Calculated properties

ZnGaAlS4 [I-4]; r2SCAN meta-GGA; highest electromechanical coupling k² in the thickness-shear mode 0.7 %; largest effective e_31 of a substrate-clamped film 0.17 C m⁻²; maximum harvesting FOM (e_31,f)²/(ε_0ε_r) 0.37 GPa
ZnIn2Te4 (zinc indium telluride) [P-42m]; r2SCAN+rVV10 and r2SCAN; highest electromechanical coupling k² in the thickness-shear mode 1.0 %; largest effective e_31 of a substrate-clamped film 0.17 C m⁻²; maximum harvesting FOM (e_31,f)²/(ε_0ε_r) 0.29 GPa
ZrV2Se4 (zirconium vanadium selenide) [Cm]; r2SCAN and PBEsol+U; highest electromechanical coupling k² in the thickness-shear mode 1.4 %; largest effective e_31 of a substrate-clamped film 0.44 C m⁻²; maximum harvesting FOM (e_31,f)²/(ε_0ε_r) 1.2 GPa
BaSi7N10 [Pc]; r2SCAN meta-GGA; highest electromechanical coupling k² in the thickness-shear mode 0.5 %; largest effective e_31 of a substrate-clamped film 0.40 C m⁻²; maximum harvesting FOM (e_31,f)²/(ε_0ε_r) 1.4 GPa